Q: What does ωB97M-V/C-PCM//B3LYP-D4 give for the aqueous cleavage of the Zn-O bond of Zn(OH)(H2O)2-OZn(OH)(H2O)2 (a cluster model of an oxide of In, Ga, Zn or Sn, such as IGZO or ITO) by H2PO4⁻ (3 further explicit waters, etchant at 1 mol/L, a path on which the metal first binds the new group) (remark: this method missed its lab check; the metal has fewer neighbors than in many solids, so may react far more easily than its film; the metal may hold too few waters; ωB97M-V's barriers on metals are below measured ones; forms with a further bridge, which can be much lower, were left out)?
A: The Gibbs energy barrier at 25 °C (largest rise from the reactants or any minimum reached first) is 33.9 kJ/mol and the log10 of the Eyring rate per bond in s⁻¹ (25 °C, 1 mol/L of etchant) is 6.9.

Q: What does DFT (r2SCAN) give for As on N's site next to interstitial N in wurtzite GaN (P63mc) (net spin 0 μB at charge +1 and 1 μB at charge 0, in a metastable form at charge +1) (remark: the pair isn't bound at some charges; such values missed their lab check)?
A: The emission width at 0 K (electron capture at charge +1) is 0.38 eV and the emission width at 0 K (hole capture at charge 0) is 0.36 eV.

Task: estimate the PBEsol + non-self-consistent spin-orbit coupling on rescaled r2SCAN geometries result for a freestanding 1.17 nm thick membrane with (01-11) surface orientation, made of ditantalum nitride (P-3m1, #164) (15 atomic layers, both faces Ta-terminated and cut 0.18 Å above the next N layer).
Answer: density of states at the Fermi level 0.521 states/(eV atom)

Task: estimate the HSE06 (partly with r2SCAN force constants) + T-matrix and Boltzmann transport result for a substitutional Co impurity at the In site in indium(III) arsenide (charge -1, 3 unpaired electrons, no free-carrier scattering) (remark: the same calculation in r2SCAN missed its lab check on dopants that give free carriers; the defect's scattering is probably a little low; leaves out scattering by the defect's spin or reorientation).
Answer: threshold defect concentration (lowering the lattice thermal conductivity at 300 K by 10%) 3.7e+19 cm⁻³ and threshold defect concentration (lowering the lattice thermal conductivity at 300 K by 50%) 5.6e+20 cm⁻³

Task: estimate the PBEsol on r2SCAN geometries result for Be on Ta's site in amorphous TaB2 (mean over sites) (remark: not checked against measurements; a learned potential made the glass; some hops end in hardly any well; some hops differ from the host atom's; only 2 sites gave a value; sites were chosen for an easy hop of the host's atom).
Answer: activation energy of the vacancy hop relative to Ta's own (barrier difference less binding) -0.87 eV

Task: estimate the BEEF-vdW on rev-vdW-DF2 geometries result for an ordered monolayer of the thiol C8H18S (R-SH → RS* + ½ H2, R = octyl) on bare WC(0001), ending in W (5.47 molecules per nm², 2 per cell) (remark: not checked against measurements).
Answer: reaction energy per molecule (from the uncoated surface and the gas, negative if favourable) -2.12 eV and work function of the uncoated surface 5.09 eV

Q: What does G0W0@ωB97X-D3(BJ)//ωB97X-D3(BJ) give for gaseous S(O)H (name: hydridooxosulfur) (remark: not checked against measurements)?
A: The binding energy of occupied level 1 (counted from the highest, with levels of like energy grouped) is 10.1 eV, the binding energy of occupied level 2 (counted from the highest, with levels of like energy grouped) is 11.2 eV, the binding energy of occupied level 3 (counted from the highest, with levels of like energy grouped) is 11.6 eV, the binding energy of occupied level 4 (counted from the highest, with levels of like energy grouped) is 13.4 eV, the binding energy of occupied level 5 (counted from the highest, with levels of like energy grouped) is 14.6 eV and the binding energy of occupied level 6 (counted from the highest, with levels of like energy grouped) is 15.2 eV.

Task: estimate the harmonic transition-state theory on rev-vdW-DF2 result for CH2CHCHC(ads) → CHCHCHC(ads) + H(ads) on the Co(0001) surface (remark: this method missed its lab check on barriers).
Answer: log10 of the forward rate constant in s⁻¹ (200 °C) 9.6, log10 of the forward rate constant in s⁻¹ (300 °C) 10.1, log10 of the forward rate constant in s⁻¹ (400 °C) 10.5 and log10 of the backward rate constant in s⁻¹ (300 °C, per site at unit coverages) 7.6

Q: What does PBE0-D3(BJ)//ωB97X-D3(BJ) give for the process e⁻ + AsH2(hmds)(g) → AsH2(g) + hmds⁺(g, rearranged) + 2 e⁻ (hmds: bis(trimethylsilyl)amido) (remark: not checked against measurements)?
A: The thermochemical threshold energy at 0 K is 8.45 eV.

Q: What does r2SCAN+rVV10//rev-vdW-DF2 give for the reaction Mo((CH3)3CN)2(N(CH3)2)2* → Mo((CH3)3CN)(N(CH3)2)2* + (CH3)3CN* on Mo(110) precovered with 14.3 Zn per nm² (1.75 nm² cell) (remark: the same calculation in rev-vdW-DF2 missed its lab check on clean surfaces' barriers)?
A: The activation barrier from the adsorbed reactant is 1.76 eV and the energy of the transition state relative to the gas-phase reactant is 0.03 eV.

Task: estimate the ωB97M-V//ωB97X-D3(BJ) result for the gas-phase ligand exchange RuH2F3 + AlH3 → RuH3F2 + AlH2F (remark: not checked against measurements; a species has a lower, rearranged form; a species is a high-lying doublet, not what would really form).
Answer: reaction enthalpy at 298 K -326.4 kJ/mol, Gibbs energy of reaction at 100 °C and 1 bar -333.4 kJ/mol, Gibbs energy of reaction at 200 °C and 1 bar -335.6 kJ/mol, Gibbs energy of reaction at 300 °C and 1 bar -337.8 kJ/mol and Gibbs energy of reaction at 400 °C and 1 bar -340.0 kJ/mol

Task: estimate the DFT (r2SCAN) result for an O vacancy with added N near the interface of amorphous HfO2 on amorphous SiO2 (5.5 Å into the amorphous HfO2 from interface 1) (remark: one site in one model; a metastable level in HSE06; includes a wider rearrangement of the stack; the same calculation in HSE06 missed its lab check).
Answer: transition level above valence band of amorphous HfO2 (+2/+1) 1.48 eV